Simulation summary

Task: estimate the r²SCAN on r²SCAN+rVV10 geometries result for a surface W atom (bonded to 10 W, and to 2 C and Ru of the adsorbate; level with the adsorbate-free surface's top heavy atom) beside reacted tricarbonyl(2,3-dimethylbutadiene)ruthenium (split into C8H10O2Ru (on W) and CO (on W)) on uncovered (110) face of tungsten (θ = 0.88 nm⁻²) (remark: other products may be lower).
Answer: ground-state q<sub>Bader</sub>(W) 0.47 e and W Bader charge (core-hole state, incl. hole charge) -0.13 e